{"formula": "Au2CaMg4", "sg": "P42/mnm", "case": "Na_Ca defect, site fraction 1/4", "xc": "r2SCAN+SOC", "density of states within about 0.4 eV of the Fermi level [states/eV per atom]": 0.366}
{"formula": "Co5Hf", "sg": "F-43m", "xc": "PBEsol+DMFT", "largest lasting moment of a d shell in the paramagnet [μB]": 1.464, "largest instantaneous moment of a d shell [μB]": 1.803}
{"formula": "Fe4Ni5Pt3", "sg": "P4/mmm", "case": "neutral V_Ni defect (next to 4 Fe, 4 Ni and 4 Pt), simulation box of 48 atoms", "xc": "r2SCAN meta-GGA", "density of states within about 0.4 eV of the Fermi level [states/eV per atom]": 0.776, "spin polarisation near the Fermi level [%]": -63.12, "net spin moment of the cell [μB]": 68.43, "largest spin moment on one atom [μB]": 3.177}
{"formula": "CuNi3Sb4Sr2", "sg": "C222", "case": "Pt_Ni defect (5-fold site), site fraction 1/9", "xc": "r2SCAN meta-GGA", "substitution energy [eV]": -0.67}